Calculated properties

Formula & Case & Functional & Remark & Core-level O 1s binding-energy shift (relative to its element's mean in the defect-free film, mean over 64 sites) [eV] & Core-level O 1s binding-energy shift (relative to its element's mean in the defect-free film, lowest of 64 sites) [eV] & Core-level O 1s binding-energy shift (relative to its element's mean in the defect-free film, highest of 64 sites) [eV] & Core-level O 1s binding-energy shift (relative to its element's mean in the defect-free film, mean over the 3 sites where it's bonded to 2 Ga and 2 Zn) [eV] & Core-level O 1s binding-energy shift (relative to its element's mean in the defect-free film, mean over the 4 sites where it's bonded to 2 In and 1 Ga) [eV] & Core-level O 1s binding-energy shift (relative to its element's mean in the defect-free film, mean over the 9 sites where it's bonded to 2 In, 1 Ga and 1 Zn) [eV] \\
\hline
amorphous InGaZnO$_{4}$ & O atom (of those within 4 Å) whose 1s level changes most at an O vacancy (charge +2) & r²SCAN ΔSCF & not checked against measurements; a learned potential made the glass; without the cell's charged background, about 0.2 eV higher per unit of positive charge; some sites include a lasting rearrangement of the glass & 0.38 & -0.61 & 1.25 & 0.42 & 0.22 & 0.43 \\